DFT results

compound; case; functional; remark; result
In3Se2S; sheet; HSE06@PBE; doubtful; ionisation energy 6.47 eV
SiS2; (110) film, around 10 angstroms thick, outermost sulfur swapped out for selenium; DFT (PBE); -; EA 4.23 eV